Crystal  Space group  System  Theory  Remark  Result
Ba2TmCu3O6  P4/mmm  (102) surface, ending in O over Cu (out of CuO), O and Ba  r2SCAN  -  WF 3.90 eV
schafarzikite-type ZnSb₂O₄  -  F incorporated on the O sublattice (F_O), Wyckoff site 8h, x = 0.14, y = 0.4, z = 0  r2SCAN with HSE06 band edges  -  unpaired-electron count n_unp at a net charge of +1 0.00; unpaired-electron count n_unp at a net charge of 0 1; unpaired-electron count n_unp at a net charge of -1 0.00
L21 AlFeCo₂  -  dilute Mo impurity  r2SCAN  it replaces Fe  dissolution enthalpy under solute-saturated conditions 0.37 eV; solute-induced volume change 6.2 Å³ per solute atom
SnInSr  #194  (0001) surface plane, half a plane of Sr termination above Sn  r2SCAN  -  mean in-plane tensile surface stress -0.3 N/m
Ti₄Ge₃Si  #11  dilute Sn impurity  r2SCAN  it replaces Ge  dissolution enthalpy under solute-saturated conditions 1.27 eV; solute-induced volume change 8.5 Å³ per solute atom
Sn₄AuK₃  #59  (010) surface plane, K termination above Sn  r2SCAN  -  energy of occupied surface states above the valence band maximum 0.15 eV; mean in-plane tensile surface stress 0.1 N/m
MnP-type NiSi  -  dilute Ca impurity  r2SCAN  it replaces Si  dissolution enthalpy under solute-saturated conditions 2.67 eV; solute-induced volume change 11.4 Å³ per solute atom
ZnCdSe₂  #62  (100) surface plane, CdSe termination above Zn, from the bulk band edges  r2SCAN+rVV10  -  electron affinity 4.99 eV
Al3O3N  R-3m  Al vacancy, site 3a at 0 0 0, in the growth that favours it most  r2SCAN with HSE06 band edges  further charges may be stable  charge-state -2 formation energy (EF at the VB maximum) 9.29 eV; charge-state -3 formation energy (EF at the VB maximum) 11.65 eV
Ga₂TeSe₂  #109  Se vacancy (V_Se)  r2SCAN+rVV10 with HSE06 band edges  -  E_ZPL (hole capture, initial charge -1) 1.64 eV; structural relaxation energy after a defect of charge -1 captures a hole 0.65 eV; mean phonon energy Eph for capture of a hole by the -1 charge state 13 meV; S (Huang–Rhys, lower bound) for h⁺ capture at q = -1 49.6; classical barrier for nonradiative hole capture in charge state -1 0.37 eV; emission peak energy for radiative hole capture in charge state -1 0.99 eV
MgSe2O5  Pbcn  O vacancy, site 8d at 0.19 0.21 0.16  r2SCAN with HSE06 band edges  further charges may be stable  charge-state transition level (+2/+1) referenced to the VBM 1.27 eV; charge-state transition level (+2/+1) under the CBM 3.13 eV; charge-state transition level (+1/0) referenced to the VBM 1.67 eV; charge-state transition level (+1/0) under the CBM 2.72 eV
skutterudite IrP₃  #204  Ge incorporated on the P sublattice (Ge_P)  r2SCAN with HSE06 band edges  -  charge-state transition level (0/-1) referenced to the VBM 0.01 eV; charge-state transition level (0/-1) under the CBM 0.71 eV
4H-SiC  P63mc  interstitial N next to interstitial O  r2SCAN  N_i–O_i can rearrange into a lower defect; the host may rearrange around N_i–O_i(+1); N_i can rearrange into a lower defect  Eb for (Nᵢ-Oᵢ)⁺¹ from Nᵢ⁺¹ + Oᵢ⁰ (> 0 is attractive) 1.94 eV
GaIn₂Pt₂PdZr₃  #38  (102) surface plane, PdGa termination above Zr  r2SCAN  -  WF 4.35 eV
Ni₀.₇₅Cu₂.₂₅Pt  #221  configurationally random alloy  r2SCAN  -  average magnitude of the local Ni spin moment (atomic spheres) 0.83 μ_B; average magnitude of the local Pt spin moment (atomic spheres) 0.11 μ_B
Ga₂CuAgO₄  #187  O vacancy (V_O), Wyckoff position 2g (0, 0, 0.18)  HSE06  further charges may be stable  charge-state transition level (+1/0) referenced to the VBM 0.43 eV; charge-state transition level (+1/0) under the CBM 1.21 eV
W5Si3  I4/mcm  dilute Rh solute  r2SCAN  it replaces W; with a chemical potential of 0.0 eV for the replaced atom  dissolution energy from the elemental solute -0.30 eV
MgAlBO4  Pnma  (121) surface, ending in half a plane of O over 3 O, from the bulk band edges  HSE06  -  electron affinity 0.80 eV
Rb₂SbB₃O₈  #14  Dy incorporated on the Rb sublattice (Dy_Rb), reduced coordinates (0.21, 0.1, 0.42), position 4e  r2SCAN with HSE06 band edges  further charges may be stable  ZPL (e⁻ capture at q = +1) 3.20 eV; Franck–Condon relaxation energy on electron trapping by the +1 charge state 1.60 eV; mean phonon energy ħω for electron capture at q = +1 70 meV; classical activation energy for non-radiative electron capture by a centre of charge +1 0.40 eV; emission maximum assuming radiative electron capture by a center of charge +1 1.60 eV; emission linewidth at 300 K for electron capture by the +1 charge state 0.84 eV
Ba2Zn2As2O  P63/mmc  neutral Ba vacancy, site 2a at 0 0 0, Ba-rich  r2SCAN  -  formation energy without structural relaxation 5.31 eV; change in net magnetic moment 0.0 μ_B
cubic Y₂O₃  #206  vacancy-H pair (V_O–Hᵢ)  HSE06  -  charge-state transition level (-1/-2) referenced to the VBM 5.58 eV; charge-state transition level (-1/-2) under the CBM 0.08 eV
Ge₄TeSe₃  #31  Te vacancy (V_Te), Δμ at the growth limit of lowest defect ΔHf  r2SCAN+rVV10 with HSE06 band edges  further charges may be stable; By its imaginary polar vibration the perfect crystal would distort at 0 K, and these numbers are for the undistorted form  charge-state +1 formation energy (EF at the VB maximum) 1.24 eV; charge-state 0 formation energy (EF at the VB maximum) 1.26 eV
D019 AlLa₃  -  (10-10) surface plane, 2 La termination above Al  r2SCAN  -  La surface-atom displacement along the outward normal, referenced to the slab center -0.13 Å
Ga₂O₃  -  interstitial Cl (Clᵢ) diffusion, β-phase, q = -1  r2SCAN  this method missed its lab check  activation energy for migration along [0 1 0] 0.21 eV